{"compound": "the reaction Ru(CH2CHCHCH2)(PhEt)* + O* → Ru(cyclo[C(CH2CH2)CHCHCHCHCH])(CH2CHCHCH2)* + OH* on Ru(10-15)", "system": "PhEt: ethylbenzene", "method": "r2SCAN+rVV10//rev-vdW-DF2", "remark": "this method puts whole depositions too far uphill; a bond is so stretched that an adsorbate may be little more than its pieces", "reaction energy (each species adsorbed separately) [eV]": -1.15}